Simulation summary

compound & case & functional & remark & result \\
\hline
Ta-terminated rock-salt TaN(111) barrier layer of 7 atomic planes between bcc W(110) leads & bottom/middle/top, surface cell ratio 6:5:6, ε$_{max}$ = 1.3%, in-plane rotation of close-packed rows between adjacent crystals 19° (lower interface), 19° (upper interface) & DFT (r2SCAN) & this method missed its lab check; an idealized interface & work of adhesion W$_{ad}$ of the interface between TaN and the top W layer 5.53 J m-2 \\
Mo(110)–Al(111) contact (bcc Mo, fcc Al) & listed from the bottom up, strained by up to 1.7%, each crystal's close-packed rows turned from the last one's by 12° & RPBE & the same calculation in r2SCAN missed its lab check; an idealized interface & work of adhesion between lower Mo and upper Al 3.32 J m-2 \\
coincidence interface of Cu(111) with Al-terminated α-Al2O3(0001) & 13:4 heterointerface supercell, azimuthal angle 13.9°, misfit strain of -4.2% and -4.2% accommodated in Al$_{2}$O$_{3}$ & r2SCAN+rVV10 & the same calculation in r2SCAN missed its lab check; an idealized interface; the partner is strained, as a thick film wouldn't be & adhesion work 1.50 J m-2; work of separation, with each side retaining its own interfacial atoms 2.16 J m-2 \\
MnP-type NiSi(010) / 7 atomic planes of N-terminated rock-salt TiN(111) / bcc W(110) junction & listed bottom to top, 4:15:16 surface-cell match, strain ≤ 4.1%, close-packed rows parallel & RPBE & the same calculation in r2SCAN missed its lab check; an idealized interface; a lower structure may exist & work of adhesion (between the lower NiSi and the TiN) 1.84 J/m²; work of adhesion W$_{ad}$ of the interface between TiN and the top W layer 4.01 J m-2 \\
Ru(0001)/TiSi(010) junction between hcp Ru and FeB-type TiSi & from bottom to top, interface supercell of 15:3 surface cells, strain no more than 1.6%, close-packed rows 8° off those of the crystal before & RPBE & the same calculation in r2SCAN missed its lab check; an idealized interface & work of adhesion of TiSi on Ru 3.65 J m-2 \\
L12 Al3Sc(111) / 4 atomic planes of hcp Ti(0001) / L12 Al3Sc(111) junction & bottom layer first, surface-cell ratio 1:4:1, strain ≤ 1%, close-packed directions parallel, both leads aligned & DFT (r2SCAN) & this method missed its lab check; an idealized interface & adhesion work at the Ti/top Al$_{3}$Sc interface 3.34 J m-2 \\
C40 NbSi2(0001) / 7 atomic planes of Ta-terminated rock-salt TaN(111) / C40 NbSi2(0001) junction & bottom/middle/top, surface cell ratio 3:7:3, ε$_{max}$ = 0.6%, in-plane rotation of close-packed rows between adjacent crystals 17° (lower interface), 17° (upper interface) & RPBE & the same calculation in r2SCAN missed its lab check; an idealized interface & work of adhesion at the upper TaN/NbSi$_{2}$ interface 4.05 J m-2 \\
hcp Ru(0001) / 12 atomic planes of O-terminated rutile RuO2(100) / hcp Ru(0001) junction & listed bottom to top, 12:5:12 surface-cell match, strain ≤ 3%, close-packed rows parallel & DFT (PBEsol) & the same calculation in r2SCAN missed its lab check; an idealized interface; a layer is distorted or partly rebuilt; a lower structure may exist & work of adhesion W$_{ad}$ of the interface between RuO$_{2}$ and the top Ru layer 2.51 J m-2 \\
bcc-Mo(110)/hcp-Re(0001)/bcc-Mo(110) trilayer with 4 atomic layers of Re & bottom/middle/top, surface cell ratio 14:15:14, ε$_{max}$ = 0.9%, in-plane rotation of close-packed rows between adjacent crystals 11° (lower interface), 11° (upper interface) & DFT (PBEsol) & the same calculation in r2SCAN missed its lab check; an idealized interface & work of adhesion between the Re and the upper Mo 5.08 J m-2 \\
bcc Mo(110) / Ta-terminated CuAl2-type Ta2Si(110) junction & from bottom to top, interface supercell of 10:3 surface cells, strain no more than 2%, close-packed rows 1° off those of the crystal before & DFT (PBEsol) & the same calculation in r2SCAN missed its lab check; an idealized interface & work of adhesion of Ta$_{2}$Si on Mo 4.33 J m-2 \\
coincidence interface of C54 TiSi2(001) with Ti-terminated TiN(111) & 7:19 surface cell match, 4.2° rotation, TiN strained by -3.1% and -3.6%, a < b < c setting & DFT (r2SCAN) & this method missed its lab check; an idealized interface; the partner is strained, as a thick film wouldn't be; the interface was relaxed in a higher electronic state & adhesion work 3.96 J m-2 \\
bcc Mo(110) / Al3-terminated C15 Al2Ca(111) junction & bottom-to-top order, commensurate at 12:3 surface unit cells, ≤2.6% strain, close-packed directions aligned & DFT (PBEsol) & the same calculation in r2SCAN missed its lab check; an idealized interface & work of adhesion of Al$_{2}$Ca on Mo 3.82 J m-2 \\
the rock-salt TaC(001) / bcc Mo(110) junction & listed from the bottom up, matched at 5:7 surface cells, strained by up to 0.6%, each crystal's close-packed rows turned from the last one's by 9° & DFT (PBEsol) & the same calculation in r2SCAN missed its lab check; an idealized interface & work of adhesion (WoA) at the bottom TaC/top Mo interface 3.52 J m-2 \\
the hcp Ru(0001) / Y-terminated C15 Al2Y(111) junction & listed from the bottom up, matched at 4:1 surface cells, strained by up to 1.3%, close-packed rows parallel & RPBE & the same calculation in r2SCAN missed its lab check; an idealized interface & work of adhesion of Al$_{2}$Y on Ru 3.46 J m-2 \\
the bcc Mo(110) / B32 LiAl(110) junction & listed from the bottom up, matched at 4:1 surface cells, strained by up to 0.3%, close-packed rows parallel & DFT (PBEsol) & the same calculation in r2SCAN missed its lab check; an idealized interface & work of adhesion of LiAl on Mo 3.42 J m-2 \\
Rh2Si-terminated MnP-type RhSi(101) / 7 atomic planes of Ta-terminated rock-salt TaN(111) / Rh2Si-terminated MnP-type RhSi(101) junction & layers given from bottom to top, coincidence supercell of 4:12:4 surface cells, strain ≤ 3.1%, close-packed directions rotated by 11° then 11° from one crystal to the next, both leads in the same orientation & DFT (PBEsol) & the same calculation in r2SCAN missed its lab check; an idealized interface; a layer is distorted or partly rebuilt & work of adhesion at the upper TaN/RhSi interface 4.78 J m-2 \\